Calculated properties

According to DFT-PBEsol, La2Ag3In (space group Cm) has an average DOS within approximately ±0.2 eV of the Fermi level of 0.716 states/eV per atom, a Voigt–Reuss–Hill shear modulus of 18.28 GPa, a Hill Young's modulus EH of 50.13 GPa, a direction-averaged Drude plasma frequency of 2.883 eV, a mean ρ0 × λ over crystal directions of 22.73 10⁻¹⁶ Ω m² and a ν (Hill average) of 0.371.
At the LAK level, Hf3Zn2Ga (space group P4/mmm) shows an average DOS within approximately ±0.2 eV of the Fermi level of 0.523 states/eV per atom.